Calculated properties

| compound | symmetry | system | theory | remark | result | experimental value |
|---|---|---|---|---|---|---|
| wurtzite GaP (112̄0) surface | No. 186 | film thickness 7.7 Å | PBE+D3(BJ) | - | ionization energy 5.5 eV | GaP (F-43m): ionisation energy = 6.01 eV |
| AlGa₅As₆ | No. 8 | neutral aluminum-on-arsenic antisite defect (Al_As) (site 2 of 4), 36-atom simulation cell, with respect to the elemental phases | SevenNet-l3i5 (machine-learned potential) | - | defect formation energy 2.1 eV | - |
| Na₂Li₄InSb | No. 166 | neutral indium vacancy (V_In), cell size N_atoms = 32 | PBE+D3 | - | density of states within about 0.4 eV of the Fermi level 0.286 states/eV per atom | - |
| HgAl₂S₄ | No. 141 | bismuth replacing mercury (Bi_Hg), 1 in every 4 substituted | MACE-MPA-0 (machine-learned potential) | - | substitution energy 1.0 eV | - |
| SnGeSi₃ | No. 8 | bismuth replacing tin (Bi_Sn) (next to 4 Si), 1 in every 6 substituted | PET-OMAD-S (machine-learned potential) | - | substitution energy 0.9 eV | - |
| Cr2I3Br3 | - | sheet | LDA | doubtful | ionization energy 6.2 eV | - |
| Fe₂Ni₃Zn | No. 123 | - | PBEsol | - | energy of formation -0.1 eV/atom | - |
| YAl₂N₃ (110) surface | No. 36 | film thickness 10.0 Å | MACE-MPA-0 (machine-learned potential) | - | surface energy 1.5 J/m2 | - |
| GeS₂ | No. 137 | two-dimensional crystal, thickness of 2 layers | PBE+D3(BJ) | - | electron affinity 4.4 eV | - |
| B3 AlP | - | - | GFN1-xTB (tight binding) | - | volume 21 Å³/atom | - |
| ZrTiO₄ (100) surface | No. 119 | film thickness 3.9 Å | HSEsol | - | ionization energy 8.3 eV | - |
| alpha-cristobalite SiO2 | P41212 | (001) surface, 5.3 Å film | SevenNet-0 (machine-learned potential) | - | surface energy 1.9 J/m2 | SiO2 (amorphous): mean surface energy = 0.26 J/m² (siloxane (Si-O-Si) surface) |
| matlockite-type BaFCl (100) surface | - | film thickness 6.6 Å | PET-OMAD-S (machine-learned potential) | - | surface energy 0.5 J/m2 | - |
| ZrSiC₂ | No. 160 | - | HSE06@PBE | - | calculated band gap 1.8 eV | - |
| Fe7Ni | Cmmm | neutral Ni vacancy, 32-atom cell | PBEsol | - | mean outward shift of the defect site's first shell of neighbours -0.089 Å; largest shift of a host atom 0.090 Å | - |
| B2 ScRu | Pm-3m | (110) surface, 11.3 Å film | PBE | - | work function 4.0 eV | - |
| GaAl3N4 | Cm | (010) surface, 6.3 Å film | PBEsol | - | mean distance to the nearest neighbour 1.831 Å; distance between the film's outermost nuclei 4.776 Å; shortest distance between two atoms 1.789 Å | - |
| BiSbSeTe₂ | No. 160 | (0001) biaxial strain, ε_∥ = +1.5% | LDA | doubtful: the k-points may have missed a band edge, or a crossing of bands | calculated widest gap near the Fermi level 0.279 eV; calculated gap between filled and empty levels 0.279 eV | - |
| CrMn₃O₈ | No. 166 | - | PBE+D3(BJ) | - | lattice constant a 5.760 Å; lattice constant c 13.63 Å; density 4.385 g/cm³; mean distance to the nearest neighbour 1.914 Å; mean spacing of the layers 4.544 Å | - |
| Si₂C₃ (001) surface | No. 12 | film thickness 8.4 Å | PBEsol | - | work function 5.4 eV | - |
| Y₂GeSiO₇ | No. 8 | - | HSE06@PBE | - | calculated widest gap near the Fermi level 6.168 eV; calculated gap between filled and empty levels 6.168 eV | - |
| Li7Sn2 | Cmmm | (100) surface, 9.7 Å film | PET-MAD-S 1.6 (machine-learned potential) | - | surface energy 0.6 J/m2 | - |
| Cs₂AgBiI₄Br₂ | No. 139 | - | PBEsol | doubtful: the cell and its end members may not have kept one structure | energy of mixing from Cs2AgBiBr6 and Cs2AgBiI6 in the Fm-3m structure 4.648 meV/atom | - |
| TaNbO₅ (100) surface | No. 31 | film thickness 3.9 Å | PBE+rVV10L | doubtful: it includes the strain energy of another functional's geometry | surface energy 0.6 J/m2 | - |